Simulation summary

formula, space group, case, experimental value, theory, remark, result
hexagonal Al3AsSb2, P6_3mc, "(10-10)-oriented surface, thickness t = 7.3 Å", -, HSE, -, calculated Eg (direct) 1.502 eV
orthorhombic BSF, Amm2, "neutral S interstitial (S_i), 24-site supercell, all Δμ = 0 relative to the elemental phases", -, LDA, doubtful: it includes the strain energy of another functional's geometry, energy of formation 0.54 eV
orthorhombic BaLaAuTe3, Cmcm, -, -, r²SCAN+D3(BJ)-ATM, -, calculated widest DOS gap near the Fermi level EF 1.176 eV; calculated energy separation between the highest filled and lowest empty states 1.176 eV
hexagonal LuPdAl, P-62m, "(10-10)-oriented surface, thickness t = 6.2 Å", -, GGA-PBEsol, -, workfunction 3.26 eV
rhombohedral Bi6WO12, R-3, "P dopant on an O site (P_O) (next to 1 W), 1-in-24 replacement", -, r²SCAN, -, lattice constant c 9.475 Å; per-atom volume change ΔV/V0 4.118 %
Y3Ir2In4, P-6, "Au substituting for Ir (next to 3 In and 6 Y), 8.33% Au", -, r²SCAN, -, cell parameter a 7.773 Å; lattice constant c 3.897 Å; average distance from the dopant site to its 9 nearest neighbors 3.012 Å; per-atom volume change ΔV/V0 0.478 %
Mn2Ta2O7, C2/m, "(010) surface, 8.9 Å film", -, HSE, not the ground state, magnetization M 0.91 Bohr magnetons per atom
SrMg2CrN4, Pmn21, "S substituting for N (site 1 of 3), 1 in 16", -, PBEsol+SOC, -, net μ_spin per cell 0.997 μB; maximum site-projected spin moment 0.750 μB; highest atom-resolved orbital moment mL in absolute value 0.004 μB
monoclinic Ge7SSe2Te4, Cm, -, -, r²SCAN, -, cell parameter a 7.705 Å; length of lattice vector b 4.063 Å; lattice constant c 23.46 Å
trigonal SnTe2, P-3m1, "(0001)-oriented surface, thickness t = 17.1 Å", -, PET-OMat-S (machine-learned potential), -, E_surf 0.13 J/m2
monoclinic Cd3Hg4ZnS8, Pm, "Ag dopant on a Cd site (Ag_Cd) (site 3 of 3), 1-in-6 replacement", -, r²SCAN+D4, -, substitution energy 2.16 eV
monoclinic AcHO2, P2_1, "(100)-oriented surface, thickness t = 17.0 Å", -, HSE, -, calculated energy gap 4.32 eV
rhombohedral Ca2NH, R-3m, "(11-20)-oriented surface, thickness t = 7.1 Å", -, PET-OMat-S (machine-learned potential), -, E_surf 1.05 J/m2
rhombohedral Ti2InN, R3m, "C dopant on a N site (C_N), 1-in-7 replacement", -, LDA, doubtful: it includes the strain energy of another functional's geometry, substitution energy 2.33 eV
Au3Cu7, P-1, "neutral Cu-on-Au antisite (next to 2 Au and 10 Cu), 30-atom cell", -, GGA-PBEsol, -, density of electronic states g(E) within roughly 0.4 eV on either side of the Fermi level 0.294 states/eV per atom
tetragonal Sr2PtPd3Ga4, P-4m2, "Si dopant on a Ga site (Si_Ga) (site 1 of 3), 1-in-16 replacement", -, GGA-PBEsol, -, substitution energy -0.03 eV
monoclinic Mg3SSe2, Cc, "(010)-oriented surface, thickness t = 12.4 Å", -, r²SCAN+rVV10, -, E_vac − E_VBM 6.42 eV
tetragonal Mg4Au5Al, P4/mmm, "neutral B interstitial (B_i), 40-site supercell, all Δμ = 0 relative to the elemental phases", -, r²SCAN, doubtful, energy of formation 2.34 eV
BaPdGe2, R-3m, "(11-20) surface, 8.6 Å film", -, GGA-PBEsol, doubtful, density of electronic states g(E) within roughly 0.2 eV on either side of the Fermi level 0.608 states/eV per atom
cubic Cr23C6, Fm-3m, -, formation enthalpy -87.2 kcal/mol (298 K), MS0, doubtful: it includes the strain energy of another functional's geometry, E_f 0.21 eV per atom
monoclinic TaMo10, C2/m, -, -, GGA-PBEsol, -, density of electronic states g(E) within roughly 0.4 eV on either side of the Fermi level 0.594 states/eV per atom
hexagonal TbRu3B2, P6/mmm, "O dopant on a B site (O_B), 8.33% O substitution", -, GGA-PBEsol, -, cell parameter a 5.455 Å; lattice constant c 2.971 Å; average distance from the dopant site to its 6 nearest neighbors 2.142 Å; per-atom volume change ΔV/V0 -0.065 %
rhombohedral Mg2Zn3S3Te2, R3m, "neutral Zn-on-Te antisite (Zn_Te) (next to 4 Zn), 30-atom supercell", -, HSE, -, calculated widest DOS gap near the Fermi level EF 1.052 eV; calculated energy separation between the highest filled and lowest empty states 1.052 eV
monoclinic Hf4GaN2, P2_1/m, -, -, GGA-PBEsol, doubtful: it relaxed to a cell whose proportions differ from the given one's by over 8%, density of electronic states g(E) within roughly 0.4 eV on either side of the Fermi level 0.344 states/eV per atom